r2SCAN gives α-Cu7PSe6 an electron effective mass along b of 0.44 m_e, a m_e* along c of 0.61 m_e and an electron mass parallel to the a-axis of 0.68 m_e.

r2SCAN+SOC predicts that CsCrBr3 (C2/c) has an anisotropy constant K of 0.19 MJ/m³ and a magneto-crystalline anisotropy energy E_MCA of 0.19 meV per magnetic atom.

r2SCAN predicts that Ca2Pd4Zn5 (Fmmm) has a number of electrons in occupied 4d states per Pd atom of 9.6, a Pd 4d-band center vs. E_F (occupied states) of -3.10 eV, a number of electrons in occupied 3d states per Zn atom of 10 and a Zn 3d-band center vs. E_F (occupied states) of -7.46 eV.

r2SCAN predicts that V7Fe6 (R-3m) has a net spin moment of 0.68 μB/atom.

r2SCAN gives Rh2GaSn (P4/mmm) (remark: metallic, and in good metals electrons carry most of the heat) a Pugh's ductility index (B/G) of 3.68, a longitudinal sound velocity of 4.82 km s⁻¹, a transverse speed of sound of 2.15 km s⁻¹, a mean sound velocity v_m of 2.43 km s⁻¹, a Θ_D of 292 K and a κ_L,min of 0.83 W/(m K).

r2SCAN+rVV10 predicts that Ba2CuSnS5 (Cmc21) has a Ba 5d PDOS at E_F (states/eV/Ba atom) of 0.042, a Cu 3d PDOS at E_F (states/eV/Cu atom) of 0.78, a Sn 5s PDOS at E_F (states/eV/Sn atom) of 0.006, a Sn 5p PDOS at E_F (states/eV/Sn atom) of 0.005 and a S 3p PDOS at E_F (states/eV/S atom) of 0.36.

r2SCAN gives Fe7Al3H2 (Cmmm, no. 65) a plasma energy ħω_p of 4.36 eV, an rms electron group velocity at E_F of 4.10 ×10⁵ m/s, a ρ·λ of 13.4 ×10⁻¹⁶ Ω m², a plasma frequency along the direction where it is lowest of 4.00 eV, a largest principal plasma frequency of 4.57 eV and a ρλ product along the best axis of 12.3 ×10⁻¹⁶ Ω m².

r2SCAN gives SrPa4O10 (I4/mmm) a Pa–O nearest-neighbor distance of 2.21 Å and a Sr–O nearest-neighbor distance of 2.53 Å.